First-principles data

formula, symmetry, system, functional, remark, result
HfTi₃O₈, P1̄, Al_Hf defect, r²SCAN with HSE06 band edges, -, (-/+) defect level above the top of the valence band 1.20 eV; (-/+) defect level below the bottom of the conduction band 2.86 eV
MgZnO₂, P3m1, Oᵢ defect, DFT-HSE06, -, (0/+) defect level above the top of the valence band 0.64 eV; donor ionization energy (0/+) 2.90 eV; (2-/0) defect level above the top of the valence band 3.00 eV; (2-/0) defect level below the bottom of the conduction band 0.54 eV
Hf₂ZrPt₄Sb₄, I4̄2m, "Te_Sb defect, crystallographic site 4c, frac. coords. [0, 0.5, 0]", DFT-HSE06, further charges may be stable, (0/+) defect level above the top of the valence band 1.44 eV; donor ionization energy (0/+) 0.03 eV
chalcopyrite BeGeAs₂, -, Al_Be defect, r²SCAN with HSE06 band edges, -, (0/+) defect level above the top of the valence band 1.26 eV; donor ionization energy (0/+) 0.03 eV
BaCuSi₂P₃, P2₁/m, Hᵢ defect, r²SCAN with HSE06 band edges, further charges may be stable, (-/+) defect level above the top of the valence band 0.92 eV; (-/+) defect level below the bottom of the conduction band 0.22 eV
CaMgGe, Pnma, La_Ca defect, DFT-HSE06, further charges may be stable, (0/+) defect level above the top of the valence band 0.28 eV; donor ionization energy (0/+) 0.01 eV
Cd₄TeSe₃, Pmm2, "Te_Cd defect, 1a (0, 0, 0)", r²SCAN+rVV10 with HSE06 band edges, -, (+/2+) defect level above the top of the valence band 0.24 eV; (+/2+) defect level below the bottom of the conduction band 1.04 eV; (0/+) defect level above the top of the valence band 0.59 eV; donor ionization energy (0/+) 0.69 eV
MgZn₄O₅, P3m1, Hᵢ defect, r²SCAN with HSE06 band edges, -, (0/+) defect level above the top of the valence band 2.67 eV; donor ionization energy (0/+) 0.05 eV